Simulation summary

beta-Ge3N4 (P63/m), +3% biaxial strain in the (11-20) plane, other dimensions held
functional: DFT (r2SCAN)
average electron effective mass: 0.22 m_e

Cd2Hf7O16 (R-3)
functional: DFT (PBEsol)
average electron effective mass: 0.49 m_e

Bi2Te3 (P-3m1), +2% biaxial strain in the (0001) plane
functional: PBEsol+D3(BJ)
average electron effective mass: 0.11 m_e
measured: unstrained Bi2Te3 (tetradymite, R-3m): electron mass 0.58 m_e (density-of-states)

RbPH (P1, triclinic)
functional: AM05
average electron effective mass: 0.54 m_e

1T-Sc<sub>2</sub>CCl<sub>2</sub> (P-3m1, trigonal)
functional: rVV10
average electron effective mass: 0.56 m_e

Ga<sub>4</sub>N<sub>3</sub>F<sub>3</sub> (Cm, monoclinic)
functional: DFT (r2SCAN)
average electron effective mass: 0.20 m_e

NaHSe (P2<sub>1</sub>/m, monoclinic), under +0.75% shear between [001] and [010]
functional: HISS
average electron effective mass: 0.29 m_e

CO<sub>2</sub> (P4<sub>2</sub>/mnm, tetragonal), at p = 8 GPa
functional: MVS
average electron effective mass: 0.83 m_e

Mg<sub>2</sub>SiO<sub>4</sub> (P-3m1, trigonal), -2.4% (0001) biaxial strain, out-of-plane dimension fixed
functional: DFT (PBEsol)
average electron effective mass: 0.41 m_e

TiSiO<sub>4</sub> (F-43m, cubic)
functional: DFT (r2SCAN)
average electron effective mass: 3.78 m_e

RuIn3 (P42/mnm)
functional: rSCAN
average electron effective mass: 0.70 m_e

C<sub>6</sub>H<sub>12</sub>N<sub>2</sub>S<sub>4</sub> (P-1, triclinic), at p = 2 GPa
functional: DFT (LDA)
remark: doubtful: the gap is so narrow that the bands may be inverted
average electron effective mass: 0.48 m_e

tetragonal WO<sub>3</sub> (P4/ncc, tetragonal), uniaxially strained by -0.75% along [001]
functional: DFT (PBEsol)
remark: doubtful
average electron effective mass: 0.26 m_e
measured: unstrained WO3 (P21/c): electron mass 0.9 m_e (298 K, approximate value)

Sr<sub>4</sub>ZnCdGe<sub>4</sub>O<sub>2</sub>S<sub>12</sub> (P-4, tetragonal)
functional: hybrid DFT (HSE06)
average electron effective mass: 0.28 m_e

SrCaCu<sub>4</sub>O<sub>4</sub> (strontium calcium copper oxide) (I-4m2, tetragonal), under +4.5% shear between [100] and [001]
functional: DFT (r2SCAN)
average electron effective mass: 0.34 m_e

Cd<sub>6</sub>S<sub>2</sub>SeTe<sub>3</sub> (Cm, monoclinic), +2% (001) biaxial strain, out-of-plane dimension fixed
functional: DFT (r2SCAN)
average electron effective mass: 0.10 m_e